Calculated properties

| crystal | space group | system | theory | calculated band gap [eV] |
|---|---|---|---|---|
| C₉H₅N | P1̄ | at 1.5 GPa | rVV10 | 2.71 |
| Hf₂NiSi₂ | C2/m | - | HSE06 | 0.00 |
| SrAg₄Ge₃ | P4/mmm | - | optB88-vdW | 0.00 |
| Au7Pd2In2 | C2/m | - | r²SCAN | 0.00 |